tetragonal Ba₂SnSbO₆ (P4/mmm) by r2SCAN+rVV10, for the best-conducting or the mean polarisation → photon energy at which the imaginary part of the interband dielectric function reaches 1 (highest-conductivity polarization or polarization average) 0.86 eV, energy of the first plasmon for the polarisation of highest conductivity or averaged over polarisations 0.71 eV
cubic K₃BaBi₄O₁₂ (Im3̄m) by r2SCAN+rVV10, for the best-conducting or the mean polarisation → photon energy at which the imaginary part of the interband dielectric function reaches 1 (highest-conductivity polarization or polarization average) 1.31 eV, energy of the first plasmon for the polarisation of highest conductivity or averaged over polarisations 1.22 eV
Y3N2 (R-3m) by r2SCAN+rVV10, for the best-conducting or the mean polarisation → photon energy at which the imaginary part of the interband dielectric function reaches 1 (highest-conductivity polarization or polarization average) 0.41 eV
hexagonal Ge₂NbN₄ (P6₃/mmc) by r2SCAN, for the best-conducting or the mean polarisation → photon energy at which the imaginary part of the interband dielectric function reaches 1 (highest-conductivity polarization or polarization average) 1.89 eV
Sr3NdGe4O12 (P4/mmm) by r2SCAN+rVV10, for the best-conducting or the mean polarisation → photon energy at which the imaginary part of the interband dielectric function reaches 1 (highest-conductivity polarization or polarization average) 5.70 eV, energy of the first plasmon for the polarisation of highest conductivity or averaged over polarisations 1.68 eV
Ba7O6 (I4/mmm) by r2SCAN, for the best-conducting or the mean polarisation → photon energy at which the imaginary part of the interband dielectric function reaches 1 (highest-conductivity polarization or polarization average) 0.90 eV, energy of the first plasmon for the polarisation of highest conductivity or averaged over polarisations 0.89 eV
hexagonal KMo₃Se₃ (P6₃/m) by r2SCAN, for the best-conducting or the mean polarisation → photon energy at which the imaginary part of the interband dielectric function reaches 1 (highest-conductivity polarization or polarization average) 1.94 eV, energy of the first plasmon for the polarisation of highest conductivity or averaged over polarisations 0.79 eV
orthorhombic Ge₄MoReN₈ (Pmma) by r2SCAN, for the best-conducting or the mean polarisation → photon energy at which the imaginary part of the interband dielectric function reaches 1 (highest-conductivity polarization or polarization average) 0.56 eV, energy of the first plasmon for the polarisation of highest conductivity or averaged over polarisations 0.95 eV
AgPd2Al5O10H2 (R-3m) by r2SCAN, for the best-conducting or the mean polarisation → photon energy at which the imaginary part of the interband dielectric function reaches 1 (highest-conductivity polarization or polarization average) 0.65 eV
rhombohedral Ba₄Bi₃HgO₁₂ (R3̄) by r2SCAN+rVV10, for the best-conducting or the mean polarisation → photon energy at which the imaginary part of the interband dielectric function reaches 1 (highest-conductivity polarization or polarization average) 1.60 eV, energy of the first plasmon for the polarisation of highest conductivity or averaged over polarisations 1.01 eV
trigonal InSb₄Te₇ (P3̄m1) by r2SCAN+rVV10, for the best-conducting or the mean polarisation → photon energy at which the imaginary part of the interband dielectric function reaches 1 (highest-conductivity polarization or polarization average) 0.33 eV
hexagonal SrAlSi (P6̄m2) by r2SCAN, for the best-conducting or the mean polarisation → photon energy at which the imaginary part of the interband dielectric function reaches 1 (highest-conductivity polarization or polarization average) 0.80 eV